DFT results

* 4H-gallium selenide: r2SCAN and r2SCAN+rVV10 highest polar LO phonon frequency 310 cm⁻¹
* cubic TiPtSi [F-43m]: DFT-r2SCAN highest polar LO phonon frequency 295 cm⁻¹
* orthorhombic NiGaCrO4 [Imma]: r2SCAN+U and HSE06 highest polar LO phonon frequency 751 cm⁻¹
* trigonal KCdZn2(BO3)2F [P-31c]: DFT-r2SCAN highest polar LO phonon frequency 1356 cm⁻¹
* triclinic CsH3P2O7·H2O [P-1]: DFT-r2SCAN highest polar LO phonon frequency 3738 cm⁻¹
* SmOCl [P4/nmm]: DFT-r2SCAN highest polar LO phonon frequency 563 cm⁻¹
* monoclinic AgNb(PO4)2 [C2/m]: DFT-r2SCAN highest polar LO phonon frequency 1272 cm⁻¹
* phoenicochroite (basic lead chromate): DFT-r2SCAN highest polar LO phonon frequency 956 cm⁻¹
* orthorhombic Rb2PdSe2 [Immm]: r2SCAN and r2SCAN+rVV10 highest polar LO phonon frequency 244 cm⁻¹
* MgFe2O4 [Cmcm]: r2SCAN+U and HSE06 highest polar LO phonon frequency 710 cm⁻¹
* cristobalite-type boron arsenate [I-4]: DFT-r2SCAN highest polar LO phonon frequency 1112 cm⁻¹
* rhombohedral MgIn2HfO6 [R3]: DFT-r2SCAN highest polar LO phonon frequency 683 cm⁻¹
* rhombohedral In6WO12 [R-3]: DFT-r2SCAN highest polar LO phonon frequency 698 cm⁻¹
* orthorhombic In2MoSbO8 [Cmmm]: r2SCAN+U and HSE06 highest polar LO phonon frequency 833 cm⁻¹
* W3Se4S2 [P-6m2]: r2SCAN and r2SCAN+rVV10 highest polar LO phonon frequency 426 cm⁻¹
* monoclinic BaTi3(BO3)4 [C2]: r2SCAN+U and HSE06 highest polar LO phonon frequency 1460 cm⁻¹
* trigonal InGaTeSe [P3m1]: r2SCAN and r2SCAN+rVV10 highest polar LO phonon frequency 252 cm⁻¹
* triclinic NiInF6 [P-1]: r2SCAN+U and HSE06 highest polar LO phonon frequency 674 cm⁻¹
* monoclinic Y4MgS7 [Cm]: DFT-r2SCAN highest polar LO phonon frequency 363 cm⁻¹
* orthorhombic AuAlSe2 [Ibam]: r2SCAN and r2SCAN+rVV10 highest polar LO phonon frequency 382 cm⁻¹
* hexagonal Rb6HgS4 [P63mc]: r2SCAN and r2SCAN+rVV10 highest polar LO phonon frequency 249 cm⁻¹
* orthorhombic FeIn2SbO7 [Imma]: r2SCAN+U and HSE06 highest polar LO phonon frequency 864 cm⁻¹
* ScSb3S6 [P21/m]: r2SCAN and r2SCAN+rVV10 highest polar LO phonon frequency 369 cm⁻¹
* orthorhombic AgMgF3 [Pnma]: DFT-r2SCAN highest polar LO phonon frequency 565 cm⁻¹
* In2(TeO3)3 [Pnma]: DFT-r2SCAN highest polar LO phonon frequency 736 cm⁻¹
* ZnAl4S7 [Pmn21]: r2SCAN and r2SCAN+rVV10 highest polar LO phonon frequency 554 cm⁻¹
* P2TeSe6 [R3]: r2SCAN and r2SCAN+rVV10 highest polar LO phonon frequency 468 cm⁻¹
* trigonal BaSrZn2O2Se2 [P3m1]: DFT-r2SCAN highest polar LO phonon frequency 600 cm⁻¹
* rhombohedral Ag2MnTeO6 [R3]: r2SCAN+U and HSE06 highest polar LO phonon frequency 681 cm⁻¹
* hexagonal W7MoSe16 [P-6m2]: r2SCAN and r2SCAN+rVV10 highest polar LO phonon frequency 334 cm⁻¹
* hexagonal MnInO3 (indium manganite) [P63/mmc]: r2SCAN+U and PBEsol+U highest polar LO phonon frequency 677 cm⁻¹
* hexagonal ScInO3 [P63/mmc]: DFT-r2SCAN highest polar LO phonon frequency 734 cm⁻¹